Computed values

[r2SCAN+rVV10] α-PbO2-type TiO2 with 2 Sc and 1 W both substituting for Ti per 16 formula units, lowest arrangement found, stress-free, space group P1 (remark: not checked against measurements; the α-PbO2-type cell's phonons weren't tested): shortest lattice parameter = 4.575 Å, length of the second-longest cell vector = 4.937 Å, largest lattice constant = 5.533 Å, volume per f.u. = 31.24 Å3, largest deviation of an atom from its ideal position = 0.22 Å